Calculated properties

[DFT (r2SCAN)] amorphous mixed oxide of indium, gallium and zinc in the atomic proportions 2:3:1, O atom (bonded to 3 Ga; to 3 Ga and 1 Zn without the defect; 3.39 Å from the defect) at interstitial H (charge -1; as a hydroxyl; nearest metals In at 2.6 Å, Ga at 2.6 Å, In at 2.7 Å, Ga at 2.8 Å and In at 2.8 Å) (remark: such values missed their lab check; a learned potential made the glass; metals trap two of the electrons, and in HSE06 such forms are almost never as stable as charge +1; includes a lasting rearrangement of the glass): quadrupole coupling C_Q of ¹⁷O = 4.71 MHz, field-gradient asymmetry η = 0.47
[HSE06 on r2SCAN geometries] amorphous mixed oxide of indium, gallium and zinc in the atomic proportions 5:1:6, O atom (bonded to 1 In, 1 Ga and 1 Zn; 2.78 Å from the defect) at an O vacancy holding one H (charge -1; as H on metal; the missing O was bonded to 1 In, 1 Ga and 2 Zn; nearest metals Ga at 1.5 Å, Zn at 1.9 Å, In at 2.0 Å, Zn at 2.7 Å and Zn at 2.8 Å) (remark: such values missed their lab check; a learned potential made the glass; it may ionize in a larger cell; metals trap two of the electrons, and in HSE06 such forms are almost never as stable as charge +1): quadrupole coupling C_Q of ¹⁷O = 4.08 MHz